Computed values

DFT (r2SCAN) gives an O atom (bonded to 2 Ga and 2 Zn; 3.86 Å from the defect) at an O vacancy holding one H (charge +1; as H on metal; the missing O was bonded to 1 In, 2 Ga and 1 Zn; nearest metals Ga at 1.8 Å, Zn at 2.1 Å, In at 2.3 Å, Ga at 2.3 Å and Ga at 3.4 Å) in InGaZnO4 with an amorphous structure (remark: not checked against measurements; a learned potential made the glass; without the cell's charged background, about 0.2 eV higher per unit of positive charge; with the core hole its sign may differ) an initial-state O 1s binding-energy shift (relative to its element's mean in the defect-free film) of 0.69 eV and an initial-state O 1s binding-energy shift (relative to the same atom without the defect) of 0.12 eV.
rev-vdW-DF2 on r2SCAN+rVV10 geometries predicts that one Ne atom in densified amorphous SiO2 network (lowest-energy site in one cell, centered 2.63 Å from the nearest atom of the pristine glass, shortest contact Ne–O 2.71 Å) (remark: not checked against measurements; the glass is a bond-switching model) has a solution energy (from the free gas, negative if bound) of 0.06 eV.
rev-vdW-DF2 predicts that NHNH adsorbed on Ru(0001) with an F precoverage of 9.8 nm⁻² (cell cross-section 1.02 nm^2) (remark: this method missed its lab check on clean surfaces) has an adsorption energy (negative if bound) of -2.41 eV and a change in adsorption energy from the clean surface (positive if weaker) of 0.20 eV.
transition-state theory on ωB97M-V//r2SCAN+rVV10 predicts that the reaction SiCl2(g) + H* → SiHCl2* (insertion in a surface bond) at a surface Si atom on (110) face of silicon capped with hydrogen atoms (periodic surface cell, 1.25 nm²) (remark: not checked against measurements) has a log10 of the rate of crossing the barrier in s⁻¹ (from the gas at 1 Torr, per free site, 400 °C) of -2.3, a log10 of the rate of crossing the barrier in s⁻¹ (from the gas at 1 Torr, per free site, 600 °C) of -1.4, a log10 of the rate of crossing the barrier in s⁻¹ (from the gas at 1 Torr, per free site, 800 °C) of -0.8, a log10 of the rate of crossing the barrier in s⁻¹ (from the gas at 1 Torr, per free site, 1000 °C) of -0.3, a log10 of the rate constant of crossing the barrier in s⁻¹ (from the adsorbed state, 400 °C) of 6.3 and a log10 of the rate constant of crossing the barrier in s⁻¹ (from the adsorbed state, 600 °C) of 7.7.